crystal & space group & case & theory & remark & ΔE_sub [eV] \\
\hline
Ca2Ta2O7 & Fd-3m & Ga substituting for Ca, 1 in 8 & GGA-PBEsol & - & 4.6 \\
HfRuGe & Cc & Sn substituting for Ge (next to 3 Hf and 6 Ru), 1 in 12 & GGA-PBEsol & - & 1.2 \\
ordered ZnSe₀.₅Te₀.₅ & P3m1 & In substituting for Zn (InZn) (next to 1 Se and 3 Te), 1 of 18 replaced & r2SCAN+D4 & doubtful & 1.5 \\
AgNiCaGe & P4/nmm & Si substituting for Ge (SiGe), 1 of 8 replaced & r2SCAN+SOC & doubtful: it includes the strain energy of another functional's geometry & -0.1 \\
Ga₂In & Fd3̄m & Sn substituting for Ga (SnGa), 1 of 16 replaced & vdW-DF3-opt2 & doubtful: it includes the strain energy of another functional's geometry & 0.0 \\
Ga₂PdPtCa & I4̄m2 & Sn substituting for Ga (SnGa), 1 of 10 replaced & r2SCAN+SOC & - & 0.5 \\
1T-TiTe₂ & P3̄m1 & Sc substituting for Ti (ScTi), 1 of 9 replaced & rVV10 & - & -0.9 \\
InGa2Al3Sb6 & Cm & Hg substituting for Ga (site 2 of 2), 1 in 6 & PET-MAD-S 1.6+D3(BJ) (machine-learned potential) & - & 0.9 \\
LaNiBi & P63/mmc & Pb substituting for Bi, 1 in 12 & HSE06 & - & 0.8 \\
CaF2-type CoSi₂ & - & Na substituting for Si (NaSi), 1 of 16 replaced & r²SCAN & - & 3.4 \\
AuPdSrSi₂ & I4̄m2 & Ga substituting for Si (GaSi), 1 of 10 replaced & HSE06 & - & -0.1 \\
Pd₂BaSb₂ & P4/nmm & As substituting for Sb (AsSb) (4-fold site), 1 of 12 replaced & r2SCAN+SOC & doubtful: it includes the strain energy of another functional's geometry & 0.1 \\
NbSi2C3 & Cm & N substituting for C (next to 2 Nb and 2 Si), 1 in 15 & TM & - & -1.9 \\
Pd₂Y₃ & R3̄ & Hf substituting for Y (HfY) (10-fold site), 1 of 18 replaced & MACE-MPA-0 (machine-learned potential) & - & 0.7 \\
In₃ScY₂Se₆ & C2/m & Cd substituting for In (CdIn) (site 2 of 2), 1 of 12 replaced & r²SCAN & - & 0.7 \\
Sn₄NiPd₂ & R3̄m & Sb substituting for Sn (SbSn) (7-fold site), 1 of 16 replaced & MS-PBEl & doubtful: it includes the strain energy of another functional's geometry & 0.2 \\
Zr₅N₂ & P1̄ & Ti substituting for Zr (TiZr) (site 2 of 3), 1 of 20 replaced & MACE-MPA-0 (machine-learned potential) & - & 0.2 \\
Al₅Mo & P6₃22 & Ru substituting for Al (RuAl) (site 2 of 3), 1 of 40 replaced & N12 & doubtful: it includes the strain energy of another functional's geometry & 0.2 \\
Zn₂HgMgSe₄ & Cm & Ga substituting for Hg (GaHg), 1 of 4 replaced & r²SCAN & - & 0.1 \\
Pb₅Mg₂S₅Se₂ & Cm & P substituting for S (PS) (site 5 of 5), 1 of 15 replaced & r2SCAN+rVV10 & - & 2.4 \\
TiS₃ & P2₁/m & Au substituting for Ti (AuTi), 1 of 8 replaced & HSE06 & doubtful: it includes the strain energy of another functional's geometry & 6.3 \\
trigonal GeSb₄Te₇ & - & Zr substituting for Sb (ZrSb) (site 2 of 2), 1 of 16 replaced & r2SCAN+rVV10 & - & -1.8 \\
Cu₁₁NiPt₄ & Fmmm & Au substituting for Cu (AuCu) (site 5 of 5), 1 of 22 replaced & HSE06 & - & 0.2 \\
epsilon-Ti₂N & P4₂/mnm & Nb substituting for Ti (NbTi), 1 of 16 replaced & SevenNet-l3i5 (machine-learned potential) & - & 0.7 \\
B20 PtAl & P213 & Sn substituting for Pt, 1 in 16 & r²SCAN & - & 3.9 \\
β-Cr₂N & P3̄1m & In substituting for Cr (InCr), 1 of 18 replaced & vdW-DF-cx & doubtful: it includes the strain energy of another functional's geometry & 3.3 \\
Cu₂BeSiTe₄ & I4̄2m & Bi substituting for Te (BiTe), 1 of 16 replaced & HSE06 & doubtful: it includes the strain energy of another functional's geometry & 1.5 \\
ordered Sn₀.₁₈₇₅Si₀.₃₁₂₅Ge₀.₅ & P3m1 & In substituting for Si (InSi) (site 1 of 5), 1 of 15 replaced & r2SCAN+SOC & - & 0.1 \\
ordered Hf₀.₅Ti₀.₅Ga & P4/mmm & W substituting for Hf (WHf), 1 of 8 replaced & PET-OMAD-S (machine-learned potential) & - & 1.2 \\
Sr5Se4Te & I4/m & As substituting for Se, 1 in 16 & GGA-PBEsol & - & 3.0 \\
MnNb₃Se₆ & P6₃22 & I substituting for Se (ISe), 1 of 24 replaced & r2SCAN+rVV10 & doubtful: it includes the strain energy of another functional's geometry & 0.7 \\
ZrSi2 & C2/c & Zn substituting for Si (next to 2 Si and 6 Zr), 1 in 20 & LDA & doubtful: it includes the strain energy of another functional's geometry & 0.4 \\